When O2Zn2F6 [P2/c] is calculated with r²SCAN+rVV10, the electrons per atom (filled shells, Zn 3d) is 9.8, the band centre from the Fermi level (filled shells, Zn 3d) is -4.12 eV, the electrons per atom (filled shells, O 2p) is 3.4, the band centre from the Fermi level (filled shells, O 2p) is -7.02 eV, the electrons per atom (filled shells, F 2p) is 5.6 and the band centre from the Fermi level (filled shells, F 2p) is -2.39 eV. We ran DFT (r2SCAN) on VNi5Zn2 intermetallic [I4/mmm] and found that its interband ε2 (3 eV) is 13 and its interband ε2 (5 eV) is 6.2. We ran DFT (r2SCAN) on SnSrSi3O9 [P-6c2] and found that its electron effective mass is 0.51 m_e. We ran DFT (r2SCAN) on Mg2Ga8Al [P4/mmm] and found that its elastic constant (C11) is 95.5 GPa, its elastic constant (C12) is 32.5 GPa, its elastic constant (C13) is 49.1 GPa, its elastic constant (C33) is 82.9 GPa, its elastic constant (C44) is 10.2 GPa and its elastic constant (C66) is 17.5 GPa.